Computed values

When cubic RbPbI3 in Pm-3m (on the lattice of CsPbI3) is calculated with DFT (PBE), the mean electron mass is 0.18 electron masses.